Simulation summary

| crystal | symmetry | functional | formation energy per atom [eV per atom] |
|---|---|---|---|
| Ba2Ac2O4IBr | Amm2 | DFT-r2SCAN | -3.13 |